{"formula": "TaAg3Se4", "sg": "P-43m, no. 215", "xc": "r2SCAN", "density [g/cm³]": 5.63, "energy above competing phases [meV/atom]": -44, "cohesive energy [eV/atom]": 3.83}